Computed values

Crystal	Symmetry	System	Method	Conduction band minimum below the vacuum level [eV]
ZnBeSe2	No. 33	(0 1 0)-oriented surface, Se-terminated, with ZnBe, pattern: 1 of 2 that end so beneath, from the bulk band edges	r²SCAN	2.83